First-principles data

[GFN1-xTB (tight binding)] monoclinic Ga5AlP4As2 (Cm, No. 8), -3% biaxial strain in the (100) plane: E(ε) − E(0) = 13.53 meV per atom, average in-plane stress (σ_xx + σ_yy)/2 (tensile > 0) = -3.322 GPa
[PBE+D3] TeI, sheet, -1.5% biaxial strain in its plane: m_h* (harmonic average over directions) = 1.243 m0
[PBEsol] rhombohedral MgZn4S5 (R3m, No. 160), -3% biaxial strain in the (0001) plane: out-of-plane strain ε_⊥ for the (0001) orientation = 2.041 %
[PBE] monoclinic Pb2TeSeO6 (Pm, No. 6), -2% uniaxial strain along [010]: theoretical lowest direct band-gap energy E_dir = 2.728 eV